Simulation summary

DFT-PBEsol gives Zr₂Zn₃Ga (No. 25) a formation energy of -0.4 eV/atom.
DFT-r2SCAN gives wurtz-stannite AgCd₂GaSe₄ a formation energy of -0.7 eV/atom.
MS2 gives GaNbO₄ (No. 216) (remark: doubtful: it includes the strain energy of another functional's geometry) a formation energy of -2.2 eV/atom.
r²SCAN+SOC gives BaLuPd₂Ga₂ (No. 164) a formation energy of -0.8 eV/atom.